Computed values

According to MGGAC, TlCu3O2 (P2) has a theoretical band gap of 0.15 eV.

At the HISS level, MgTi$_2$Rh$_3$ (P4/mmm) shows a theoretical band gap of 0.00 eV.

According to HISS, Ti$_4$Mo$_3$Pt (Pmmm) has a theoretical band gap of 0.00 eV.

According to HISS, MoSiGe (P3$_2$12) has a theoretical band gap of 0.63 eV.